When a neutral Cd antisite on the Te site (site 3 of 6) in MgCd₂Zn₃Te₆ in No. 25 (24-atom cell) is calculated with AM05, the computed maximum gap around the Fermi energy is 0.701 eV and the computed energy separation between the highest filled and lowest empty states is 0.000 eV. When a neutral Cl vacancy in Rb2ScInCl6 in R-3 (30-atom cell) is calculated with r²SCAN0, the computed maximum gap around the Fermi energy is 2.486 eV, the computed energy separation between the highest filled and lowest empty states is 2.467 eV, the total spin moment per cell is 1 μ_B and the highest spin magnetic moment among all atomic sites is 0.233 μ_B. We ran HSE06 on an Y dopant on a Sr site (8-fold site) in SrHfO₃ (strontium hafnate) in No. 63 (1 in 8) (remark: doubtful: the k-mesh, or the interpolation on it, may be too coarse) and found that its computed maximum gap around the Fermi energy is 5.509 eV. Measurements on undoped SrHfO3 (cubic perovskite, Pm-3m) find a band gap of 6.1 eV. We ran HSE06 on the neutral Ga self-interstitial in In₃GaN₄ in No. 121 (32-atom cell) and found that its computed maximum gap around the Fermi energy is 0.500 eV and its computed energy separation between the highest filled and lowest empty states is 0.000 eV. When the neutral vanadium self-interstitial in ScVP₂O₈ in No. 12 (36-atom cell) is calculated with PBEsol0, the computed maximum gap around the Fermi energy is 1.986 eV, the computed energy separation between the highest filled and lowest empty states is 0.826 eV, the total spin moment per cell is 11 μ_B and the highest spin magnetic moment among all atomic sites is 2.331 μ_B. When a neutral O vacancy (site 5 of 5) in Ca2VMnO7 in Cm (33-atom cell) is calculated with r²SCAN+rVV10, the computed maximum gap around the Fermi energy is 0.973 eV and the computed energy separation between the highest filled and lowest empty states is 0.973 eV. We ran HSE06 on a neutral Br vacancy (3-fold site) in Zn₃AsBr₂I in No. 6 (28-atom cell) and found that its computed maximum gap around the Fermi energy is 1.642 eV and its computed energy separation between the highest filled and lowest empty states is 0.000 eV. When an In dopant on a Si site in Zn₂SnSiP₄ in No. 82 (1 in 5) is calculated with HSE06 (remark: doubtful: the k-mesh, or the interpolation on it, may be too coarse), the computed maximum gap around the Fermi energy is 1.902 eV.